Simulation summary

HISS gives an interstitial H atom near the interface of Al2SiO5 with GaN(0001) (3.3 Å from interface 2 into the amorphous Al2SiO5 layer, N-polar GaN(000-1) in contact with a-Al2SiO5, +1 charge state bonded to 1 O, -1 charge state bonded to 2 Al) (remark: one site in one model; one charge is only metastable; the same calculation in HSE06 missed its lab check) a trap energy ET − EV for the +1/0 transition, with respect to the GaN valence band of 5.63 eV.
optB88-vdW on rev-vdW-DF2 geometries gives an ordered monolayer of the alcohol C10H5F17O (R-OH → RO* + H*, R = 1H,1H,2H,2H-perfluorodecyl, H* on a surface anion) on clean rutile GeO2 (110) surface (remark: this kind of calculation missed its lab check; sensitive to the slab's thickness; at one density or more, protons moved, so the layer isn't quite the equation's product) a SAM packing density with the lowest energy per adsorbate (2.24 vs 2.8 vs 3.74) of 2.80 molecules/nm².
HSE06 on r²SCAN geometries gives a Zn atom (bonded to 5 O; 3.78 Å from the defect) at an O vacancy (charge 0; the missing O was bonded to 1 In and 2 Ga; nearest metals Ga at 1.6 Å, In at 1.7 Å, Ga at 2.2 Å, Zn at 2.9 Å and In at 3.1 Å) in amorphous indium gallium zinc oxide with an atomic ratio of In:Ga:Zn = 2:3:1 (remark: such values missed their lab check; a learned potential made the glass) a ⁶⁷Zn quadrupolar coupling constant C_Q of 32.1 MHz.
HSE06 on r²SCAN geometries gives an O atom (bonded to 2 In, 1 Ga and 1 Zn; 3.80 Å from the defect) at an O vacancy with one H 4.3 Å away (charge +1; as H on metal; the missing O was bonded to 2 In and 1 Ga; the metals nearest to the vacant site are Ga at 1.9 Å, In at 2.4 Å, In at 2.9 Å, Zn at 3.3 Å and Zn at 4.0 Å) in low-density amorphous structure of InGaZnO4 at 4.75 grams per cubic centimetre (remark: such values missed their lab check; a learned potential made the glass) a nuclear quadrupole coupling constant C_Q of ¹⁷O of -3.13 MHz.
RPBE//rev-vdW-DF2 gives SiH3 adsorbed on Si-terminated PtSi(011) (axes b < a < c) precovered with 4.4 PF3 per nm² (lateral cell area: 1.58 nm²) (remark: the same calculation in rev-vdW-DF2 missed its lab check on clean surfaces; the layer rearranges into a lower form than its reference; an adsorbed state may be short-lived; the search may have missed a lower arrangement of the layer) a formation energy referenced to gas-phase SiH4 and H2 of -0.21 eV and a shift in adsorption energy vs. the clean surface (positive if weaker) of 0.39 eV.
r²SCAN molecular dynamics predicts that one impact of a neutral 50 eV Ar atom on (0001) face of β-Si3N4 with 6.0 × 10¹⁴ NH2/cm² and 6.0 × 10¹⁴ NH/cm² (incident along the normal, aimed at a point 0.1 Å from the highest Si atom, on a line that passes 0.52 Å from H 0.9 Å above the top and 0.98 Å from N at the top, slab at 0 K) (remark: not checked against measurements; a longer run might end differently; one trajectory, not a mean) has a number of unrestored bonds in the slab between the remaining atoms, after relaxing of 4 and a number of new bonds in the slab between the atoms that remain, after relaxing of 4.
CCSD(T)//ωB97X-D3(BJ) gives the gas-phase abstraction reaction of Pt(CH3)2(CO)2 with CH3 to give Pt(CH2)(CH3)(CO)2 and CH4 (remark: the same calculation in ωB97M-V missed its lab check on transition metals' reaction enthalpies) a molar reaction enthalpy ΔrH at T = 298 K of -29.4 kJ/mol.
HSE06 predicts that Ga migration by the interstitial mechanism in wurtzite BeO (P63mc) (path: the lowest for long-range travel within one plane, charge +1) (remark: a rival form or path lies close; not checked against measurements) has a ΔP_min, lowest principal value of the transition-state elastic dipole tensor less the orientational average of the ground-state one (P > 0 for expansion) of -3.9 eV, an intermediate principal value of the saddle-point elastic dipole tensor relative to the orientation-averaged ground state (positive = expansive) of 1.8 eV and a highest principal value of the activation elastic dipole tensor (saddle point minus orientation-averaged ground state, positive for expansion) of 15.1 eV.
HSE06 on r²SCAN geometries predicts that a hydroxyl's O at an O vacancy holding two H (charge +2) in amorphous In-Ga oxide (In:Ga = 1:1) (remark: such values missed their lab check; a learned potential made the glass; some sites aren't minima in HSE06) has an absolute value of C_Q(¹⁷O), averaged over 8 sites of 6.18 MHz, a min abs(C_Q) of ¹⁷O over 8 sites of 5.17 MHz, a greatest magnitude of C_Q = e²qQ/h for ¹⁷O among 8 sites of 7.53 MHz and a 1σ variation over 8 sites in the unsigned ¹⁷O NMR quadrupolar coupling C_Q of 0.91 MHz.
HSE06 ΔSCF on r²SCAN geometries gives a defect pair of a substitutional Y impurity at the Al site and a substitutional Mg impurity at the Al site in w-aluminum nitride (charge -1, atom: Mg with 4 N at 2.00 to 2.06 Å, part of the defect) (remark: such values missed their lab check, which had only other elements; the frozen core may make Mg's shifts 10 to 20% too large) a Mg 2p binding energy minus that of magnesium substituting for aluminum in charge state -1 of 0.01 eV.
PBEsol with a finer k-mesh on r²SCAN+rVV10 geometries predicts that a parallel-plate capacitor of wurtzite-type Al0.67Sc0.33N(0001) with both Mo(110) plates grounded (8 cation planes thick, ordered alloy with zigzag chains of the rarer cation, bcc Mo strained to fit the film, abrupt single-domain model, polarized from bottom to top, with one N moved from the film's outermost layer into the electrode at the top interface, one per 83 Å², neutral cell) (remark: not checked against measurements) has an E(N moved into electrode) − E(N on its original site) of 1.51 eV.
HSE06 ΔSCF on r²SCAN geometries gives a Zn atom (neighbours O at 1.95, 2.13, 2.26, 2.28, 2.32 and 2.39 Å; nearest metal Ga at 3.11 Å) in non-crystalline Ga-Zn oxide of metal composition Ga:Zn = 5:1 (pristine, quenched model 5) (remark: not checked against measurements; a learned potential made the glass) a Zn 2p core-level binding energy shift relative to the Zn average in the defect-free film of 0.10 eV.
HSE06 predicts that interstitial carbon near the interface between nitrided SiO2 and 4H-SiC(11-20) (bonded to 1 C + 2 Si at q = +2 and 1 C + 3 Si at q = -2, 4H-SiC, 7.3 Å from interface 2) (remark: one site in one model; this method missed its lab check; includes rebonding) has a vertical +2 → +1 trap level referenced to the VBM of 4H-SiC of 1.47 eV, a structural relaxation energy after vertical charging, q = +2 to q = +1 of 0.59 eV, a vertical +1 → +2 trap level referenced to the VBM of 4H-SiC of 0.19 eV, a structural relaxation energy after vertical charging, q = +1 to q = +2 of 0.68 eV and a total mass-weighted displacement, +2/+1 of 15.4 amu^½ Å.
LAK ΔSCF on r²SCAN geometries gives a Ga atom (neighbours O at 1.82, 1.83 and 1.88 Å; H at 1.61 Å; nearest metal Zn at 2.91 Å; 1.61 Å from the defect) at an O vacancy holding two H (charge 0; as two H on metals; the missing O was bonded to 1 Ga and 3 Zn; nearest metals Ga at 1.6 Å, Zn at 2.1 Å, Zn at 2.2 Å, Zn at 2.7 Å and Zn at 3.4 Å) in amorphous In-Ga-Zn oxide (In:Ga:Zn = 1:3:6) (remark: not checked against measurements; a learned potential made the glass) a Ga 2p core-level binding energy shift relative to the Ga average in the defect-free film of 0.09 eV.
r²SCAN+rVV10 gives a regular Si-N bond near the Si3N4/Si(001) interface (0.5 Å into the Si from interface 1, total charge 0, reaction: among the atoms of Si-N + HF, a step that breaks F-H and forms Si-F and N-H) (remark: one path at one site in one model; a more direct path may be much lower; not checked against measurements) an activation barrier in the forward direction of 0.56 eV and an activation energy for the reverse reaction, Ea,r of 0.69 eV.
r2SCAN predicts that a defect pair of a native N interstitial and a substitutional Si impurity at the Ga site in wurtzite gallium nitride (charge +1, Cs symmetry, local vibrational mode: the 8th highest of 11, in a phonon gap) has a fraction of the mode's kinetic energy on one N atom 1.76 Å from the defect Si atom of 0.03 and an inclination to the c axis of the motion of the nitrogen atom in the defect of 87 degrees.
PBEsol (partly with r²SCAN force constants) + T-matrix and Boltzmann transport gives a substitutional Br impurity at the C site in zinc-blende silicon carbide (+1 charge state, excluding phonon scattering by free carriers) (remark: the same calculation in r2SCAN missed its lab check on dopants that give free carriers; the defect's scattering is probably a little low; may not be converged in the phonon mesh; rough, as it's largely extrapolated to long waves; from a small supercell, whose images affect the defect strongly) a lattice part of the thermal conductivity at room temperature with 1 × 10²¹ defects per cm³ of 68.2 W/mK.
LAK on r²SCAN geometries predicts that an O atom (bonded to 4 In; 2.95 Å from the defect) at an O vacancy holding two H (charge +2; as one H on metal and a hydroxyl; the missing O was bonded to 2 In and 2 Zn; nearest metals Zn at 1.9 Å, In at 2.1 Å, Zn at 2.6 Å, In at 3.0 Å and In at 3.6 Å) in non-crystalline In-Zn oxide of metal composition In:Zn = 1:1 (remark: such values missed their lab check; a learned potential made the glass; the sign means little, as η is near 1) has a nuclear quadrupole coupling constant C_Q of ¹⁷O of 1.89 MHz.
PBEsol at r²SCAN's lattice predicts that a defect pair of a substitutional N impurity at the O site and a substitutional Al impurity at the La site in hexagonal lanthanum oxide (charge -1, at a 4-fold site of O, C1 but nearly Cs symmetry, local vibrational mode: the 2nd highest of 4, mainly a stretch of O-Al) (remark: its lab check passed, but had no case like this) has a harmonic frequency ω of 604 cm^-1.
HISS predicts that Al on Si's site next to interstitial F in α-quartz SiO2 (P3221) (net spin 1 μB at charge -1 and 0 μB at charge -2) (remark: it has rearranged away from the named sites; the pair isn't bound at some charges; such values missed their lab check) has a full width at half maximum of the emission band at 0 K for electron capture at charge -1 of 0.81 eV and a full width at half maximum of the emission band at 0 K for hole capture at charge -2 of 0.66 eV.
HSE06 on r²SCAN geometries gives the recoil ejection of F from the surface of reconstructed bare monoclinic HfO2(001) with 5.7 nm⁻² of O sites then each taken by 2 F (1.06 nm² slab at 0 K, outermost F launched along the outward normal, 1 bond to substrate Hf) (remark: not checked against measurements) a single-point removal energy of neutral F with no geometry optimization of 7.10 eV.
r2SCAN predicts that Al on the Ru site at the coincidence interface between RuAl(110) and Ti-terminated TiN(111) (substituting for Ru 1.1 Å from the interface plane, one antisite atom per 1.64 nm², matched at 13:21 surface cells, rotated by 11.3°, TiN strained by 1.7% and -1.2%) (remark: not checked against measurements; an idealized interface, with no sites tried inside the TiN) has a ΔE_seg from a substitutional site in bulk RuAl (negative = attractive) of 0.21 eV.
HSE06 predicts that a substitutional Sb impurity at the Cd site in sphalerite-type cadmium telluride (chemical potentials referenced to the elemental phases) (remark: not checked against measurements) has a formation energy with the Fermi level at midgap of 2.10 eV, a stable charge state q at midgap EF of 1 e, a ΔEf(q = +2) with the Fermi energy at the VBM of 1.26 eV, a ΔEf(q = +1) with the Fermi energy at the VBM of 1.31 eV and a ΔEf(q = 0) with the Fermi energy at the VBM of 2.67 eV.
HSE06 gives interstitial hydrogen close to the interface of o-HfO2(100) with amorphous SiO2 (depth of 6.4 Å in amorphous SiO2 from interface 1, 1 O neighbor(s) in charge state +1, 1 Si neighbor(s) in charge state -1) (remark: one site in one model; its depth differs with its charge; this method missed its lab check; includes rebonding) a total mass-weighted displacement, +1/-1 of 9.2 amu^½ Å.